DFT results

Q: What does DFT-r2SCAN give for Gd4 Ni2 Zn3 (P2/m, No. 10)?
A: The ρλ along the worst axis is 30.9 ×10⁻¹⁶ Ω m².

Q: What does DFT-r2SCAN give for BaSrGa4 (P6/mmm)?
A: The density of states at the Fermi level is 0.50 per eV per atom.

Task: estimate the r2SCAN shifted to the HSE06 gap + SOC result for Fr2ScF5 (P4/mmm).
Answer: static refractive index n(0) 1.49, ε_inf 2.23, refractive index at 589 nm 1.50, long-wavelength refractive-index anisotropy 0.011, optical birefringence at 589 nm 0.012 and Abbe's number 72

Task: estimate the DFT-r2SCAN result for Cu1 Pt2 Rh1 (R-3m, No. 166).
Answer: Rh-projected spin moment magnitude from a calculation with spin-orbit coupling 0.40 μB and total m_s (with SOC) 0.61 μB per formula unit

Task: estimate the r2SCAN+rVV10 result for C14H10O10 (P-1).
Answer: energy offset between the first and second valence bands 0.41 eV

Task: estimate the r2SCAN+rVV10 result for La8P3OTe4 (R-3m).
Answer: electron occupation of the 2p subshell per oxygen atom 4.9, normalized first moment of the occupied O 2p projected density of states about E_F -4.49 eV, electron occupation of the 5s subshell per tellurium atom 1.6, normalized first moment of the occupied Te 5s projected density of states about E_F -11.73 eV, electron occupation of the 5p subshell per tellurium atom 4.4 and normalized first moment of the occupied Te 5p projected density of states about E_F -3.41 eV

Q: What does r2SCAN+U shifted to the HSE06 gap give for F2 Fe3 O4 (C2/m, No. 12)?
A: The calculated onset energy in excess of the band gap E_g is 0.27 eV, the lowest photon energy with direct absorption coefficient α_dir ≥ 10 μm⁻¹ is 1.57 eV, the direct-transition absorption coefficient α(589 nm) is 21 per μm and the ideal solar conversion efficiency of a 0.5 micron thick PV cell without phonon-assisted absorption is 24.7 %.

Q: What does DFT-r2SCAN give for B7 Mg3 O13 S1 (I-4c2, No. 120)?
A: The local magnetic moment on S is 0.64 μB.